Computed values

Within r²SCAN, K2PbGeO4 (space group Pmn21) is found to have a ⟨V_Bader⟩(K) of 20.0 Å³, a ⟨V_Bader⟩(Pb) of 27.6 Å³, a ⟨V_Bader⟩(Ge) of 8.7 Å³ and a ⟨V_Bader⟩(O) of 18.0 Å³.

Within r²SCAN, Au4AlP10 (space group R3m) is found to have a ⟨V_Bader⟩(Au) of 22.8 Å³, a ⟨V_Bader⟩(Al) of 7.0 Å³ and a ⟨V_Bader⟩(P) of 18.4 Å³.

Within r²SCAN, Sr2Pd4AsP3 (space group P-4m2) is found to have a ⟨V_Bader⟩(Sr) of 17.4 Å³, a ⟨V_Bader⟩(Pd) of 18.7 Å³, a ⟨V_Bader⟩(As) of 18.8 Å³ and a ⟨V_Bader⟩(P) of 19.1 Å³.

Within r²SCAN, MgPtCu2 (space group I-4m2) is found to have a ⟨V_Bader⟩(Mg) of 5.0 Å³, a ⟨V_Bader⟩(Pt) of 22.7 Å³ and a ⟨V_Bader⟩(Cu) of 13.5 Å³.

TlV5Se8 (space group Cm) was studied in r²SCAN, where its ⟨V_Bader⟩(Tl) equals 29.1 Å³, its ⟨V_Bader⟩(V) equals 10.6 Å³ and its ⟨V_Bader⟩(Se) equals 27.0 Å³.

Within r2SCAN+rVV10, Ga2TeS2 (space group I41md) is found to have a ⟨V_Bader⟩(Ga) of 13.8 Å³, a ⟨V_Bader⟩(Te) of 43.9 Å³ and a ⟨V_Bader⟩(S) of 27.6 Å³.

Cu2Au13 (space group P-1) was studied in r²SCAN, where its ⟨V_Bader⟩(Cu) equals 11.6 Å³ and its ⟨V_Bader⟩(Au) equals 17.6 Å³.

Within r²SCAN, RbK3Zn2Pb2 (space group Pm) is found to have a ⟨V_Bader⟩(Rb) of 33.4 Å³, a ⟨V_Bader⟩(K) of 26.8 Å³, a ⟨V_Bader⟩(Zn) of 34.4 Å³ and a ⟨V_Bader⟩(Pb) of 58.6 Å³.

Pd3Au2In8 (space group Cmmm) was studied in r²SCAN, where its ⟨V_Bader⟩(Pd) equals 20.3 Å³, its ⟨V_Bader⟩(Au) equals 25.4 Å³ and its ⟨V_Bader⟩(In) equals 20.6 Å³.

ScCo6Ga6 (space group Immm) was studied in r²SCAN, where its ⟨V_Bader⟩(Sc) equals 11.1 Å³, its ⟨V_Bader⟩(Co) equals 12.5 Å³ and its ⟨V_Bader⟩(Ga) equals 14.6 Å³.

Within r2SCAN+rVV10, Tl3AtBr2 (space group Immm) is found to have a ⟨V_Bader⟩(Tl) of 33.5 Å³, a ⟨V_Bader⟩(At) of 52.1 Å³ and a ⟨V_Bader⟩(Br) of 39.7 Å³.

Within r²SCAN, Cu4Te2SeS (space group I-42m) is found to have a ⟨V_Bader⟩(Cu) of 14.7 Å³, a ⟨V_Bader⟩(Te) of 31.9 Å³, a ⟨V_Bader⟩(Se) of 26.5 Å³ and a ⟨V_Bader⟩(S) of 23.0 Å³.

VPt6Sb (space group P4/mmm) was studied in r²SCAN, where its ⟨V_Bader⟩(V) equals 9.3 Å³, its ⟨V_Bader⟩(Pt) equals 16.9 Å³ and its ⟨V_Bader⟩(Sb) equals 15.2 Å³.

Within r2SCAN+U, Ba3Mo2O8 (space group C2) is found to have a ⟨V_Bader⟩(Ba) of 23.6 Å³, a ⟨V_Bader⟩(Mo) of 12.4 Å³ and a ⟨V_Bader⟩(O) of 15.5 Å³.

Within r²SCAN, Ta6Mo5Ni (space group Immm) is found to have a ⟨V_Bader⟩(Ta) of 15.4 Å³, a ⟨V_Bader⟩(Mo) of 17.6 Å³ and a ⟨V_Bader⟩(Ni) of 15.2 Å³.

Within r²SCAN, Mn6Co5Pt (space group Immm) is found to have a ⟨V_Bader⟩(Mn) of 10.5 Å³, a ⟨V_Bader⟩(Co) of 12.6 Å³ and a ⟨V_Bader⟩(Pt) of 19.1 Å³.

Sr2InNbO6 (space group Fm-3m) was studied in r²SCAN, where its ⟨V_Bader⟩(Sr) equals 17.1 Å³, its ⟨V_Bader⟩(In) equals 10.6 Å³, its ⟨V_Bader⟩(Nb) equals 8.5 Å³ and its ⟨V_Bader⟩(O) equals 13.9 Å³.

Within r²SCAN, In5Sb (space group Cmmm) is found to have a ⟨V_Bader⟩(In) of 26.6 Å³ and a ⟨V_Bader⟩(Sb) of 30.9 Å³.

Within r²SCAN, M-type gadolinium tantalate (space group C2/c) is found to have a ⟨V_Bader⟩(Gd) of 13.8 Å³, a ⟨V_Bader⟩(Ta) of 9.6 Å³ and a ⟨V_Bader⟩(O) of 13.1 Å³.

Sr2Ir3O9 (space group I23) was studied in r²SCAN, where its ⟨V_Bader⟩(Sr) equals 17.6 Å³, its ⟨V_Bader⟩(Ir) equals 11.0 Å³ and its ⟨V_Bader⟩(O) equals 13.0 Å³.

Within r2SCAN+rVV10, RbTlZn2Cl6 (space group C2/c) is found to have a ⟨V_Bader⟩(Rb) of 27.0 Å³, a ⟨V_Bader⟩(Tl) of 30.5 Å³, a ⟨V_Bader⟩(Zn) of 12.1 Å³ and a ⟨V_Bader⟩(Cl) of 29.6 Å³.

Ba3LuSb3 (space group C2/c) was studied in r2SCAN+rVV10, where its ⟨V_Bader⟩(Ba) equals 30.8 Å³, its ⟨V_Bader⟩(Lu) equals 18.6 Å³ and its ⟨V_Bader⟩(Sb) equals 51.4 Å³.

Within r²SCAN, SrPd2InGe (space group P4/nmm) is found to have a ⟨V_Bader⟩(Sr) of 18.7 Å³, a ⟨V_Bader⟩(Pd) of 23.1 Å³, a ⟨V_Bader⟩(In) of 22.5 Å³ and a ⟨V_Bader⟩(Ge) of 19.1 Å³.

Sc4Zn2InGa (space group R-3m) was studied in r²SCAN, where its ⟨V_Bader⟩(Sc) equals 12.6 Å³, its ⟨V_Bader⟩(Zn) equals 23.6 Å³, its ⟨V_Bader⟩(In) equals 30.1 Å³ and its ⟨V_Bader⟩(Ga) equals 27.9 Å³.